Simulation summary

r²SCAN+rVV10//rev-vdW-DF2 predicts that gaseous OsC4O4 in the saturated vapor over solid Os3(CO)12 (molecular crystal, space group P21/c, 4 formula units per primitive cell) (remark: the same calculation in rev-vdW-DF2 missed its lab check on differences between like compounds; melting and decomposition are ignored) has a vapour-phase mole fraction at the temperature where the vapour pressure reaches 1 Torr of 3e-11.
transition-state theory on optB88-vdW//r²SCAN+rVV10 predicts that the reaction PhPO3H2 → C6H6O3P* + H* (by O-H scission; PhPO3H2 = phenylphosphonic acid) on amorphous Al$_{2}$O$_{3}$ film surface with an areal OH density of 7.2/nm² (1.11 nm² cell, gas at 10 Pa) (remark: r2SCAN+rVV10 missed its lab check on sticking probabilities; a lower path may exist; includes a surface proton's move; one patch of a glass that a learned potential made; other bonds change too; the slab has a lower form; with estimated vibrations) has a log10 of the first-order rate constant for reaction of the adsorbed species, in s⁻¹, at 250 °C of 5.6.
PBE0-D3(BJ)//ωB97X-D3(BJ) predicts that the gas-phase dissociative electron attachment e⁻ + Mo(NtBu)Br → MoBr⁻ + NtBu (remark: not checked against measurements) has a thermochemical threshold E$_{th}$(0 K) of 3.17 eV.
RPBE gives Ru at the Σ11 (332)[1$\bar{1}$0] symmetric tilt grain boundary in bcc Mo (one solute atom per 0.93 nm²) (remark: the same calculation in r2SCAN missed its lab check) a minimum segregation energy over all sites, relative to a substitutional site in bulk Mo (negative if bound) of -1.20 eV.
HSE06 on r²SCAN geometries gives a Ga atom (bonded to 4 O; 3.40 Å from the defect) at interstitial H (charge -1; as a hydroxyl; nearest metals Zn at 2.3 Å, Zn at 2.5 Å, Zn at 2.6 Å, In at 2.7 Å and Ga at 3.3 Å) in amorphous InGaZnO4 (remark: such values missed their lab check; a learned potential made the glass; it may ionize in a larger cell; metals trap two of the electrons, and in HSE06 such forms are almost never as stable as charge +1) a nuclear quadrupole coupling constant C_Q of ⁷¹Ga of 16.5 MHz.
RPBE predicts that ZrB$_{2}$ (#191) (AlB2-type structure, in shear on (10-10) along [0001], other stresses relaxed) has a Cauchy shear stress at 21% shear strain of 41.3 GPa, a Cauchy shear stress at 24.5% shear strain of 44.8 GPa and a Cauchy shear stress at 28% shear strain of 46.0 GPa.
r²SCAN+rVV10 predicts that a polar o-phase (Pca21) ZrO$_{2}$ (101) film with 12 layers of metal ions and vacuum on both sides (polar axis c, with 3 H2O taken up on each face and 1 × (H⁺ taken off on the positive face and H⁺ added on the negative face) per 37 Å² cell) (remark: not checked against measurements; rough, as the bare film leaves this phase) has an energy change per cell on H$_{2}$O uptake, relative to the bare film (negative if favourable) of -10.142 eV.
r²SCAN+rVV10 predicts that (cyclopentadienyl)tris(dimethylamido)hafnium adsorbed on Cu (111), bare (0.88 nm² cell) (remark: crowded by its periodic images) has a shortest nitrogen–copper distance, from the molecule to the surface of 2.24 Å, a shortest hafnium–copper distance, from the molecule to the surface of 3.09 Å, a Δd$_{max}$(Hf–N)/d$_{0}$ upon adsorption of 4 % and a sum of the Bader net atomic charges over the adsorbed molecule of 0.00 e.
r²SCAN predicts that interstitial H in c-BN (charge +1, Cs symmetry, local vibrational mode: the 2nd highest of 2, a bend or wag of H across its bond to N) has a fractional contribution of the defect's hydrogen atom to the kinetic energy of the mode of 0.75, a mode kinetic energy fraction on N at 1.00 Å from the defect's H of 0.11, a fraction of the mode's kinetic energy on a B atom 1.40 Å from the defect's H atom of 0.09 and an angle between ⟨100⟩ and the displacement of the defect H atom of 11 degrees.
rev-vdW-DF2 gives CHOH* dissociation to COH* + H* on the RhAl(110) surface exposing both Al and Rh a C–H distance in the transition state, breaking bond of 1.42 Å, a ν‡ (magnitude of the imaginary frequency, fixed slab) of 510 1/cm, a q$_{Bader}$(ads) at the TS of -0.28 e and a zero-point energy correction to the forward activation energy of -0.14 eV.
r²SCAN predicts that cleavage on the (001) plane of NiSi (Pnma) (MnP-type structure, axes b < a < c, cut between atomic planes 0.93 Å apart, with Si outermost on both sides) has a tensile stress across the cleavage plane when rigidly opened by 0.15 Å of 17.1 GPa, a tensile stress across the cleavage plane when rigidly opened by 0.3 Å of 26.4 GPa, a tensile stress across the cleavage plane when rigidly opened by 0.45 Å of 29.9 GPa, a tensile stress across the cleavage plane when rigidly opened by 0.6 Å of 30.7 GPa, a tensile stress across the cleavage plane when rigidly opened by 0.8 Å of 27.9 GPa and a tensile stress across the cleavage plane when rigidly opened by 1.05 Å of 23.4 GPa.
HSE06+D3(BJ) gives a singly coordinated O bonded to one Hf near the a-HfO$_{2}$/monolayer MoS$_{2}$ interface (2.0 Å into the amorphous HfO2 from interface 1) (remark: one site in one model; a metastable level; this method missed its lab check; includes rebonding) a ΔQ = (Σ m$_{i}$ ΔR_i²)^½ between charge states +1 and 0 of 11.4 amu^½ Å.